DFT results

| Formula | Symmetry | Case | Method | Effective mass of electrons [m₀] |
|---|---|---|---|---|
| Sr3TiGeO7 | I4mm | on the lattice of Sr3TiSnO7 | PBEsol | 0.64 |